First-principles data

Ca2PI (space group R-3m), -0.8% biaxial strain in the (11-20) plane
functional: PBEsol
strain normal to the (11-20) plane: 0.448 %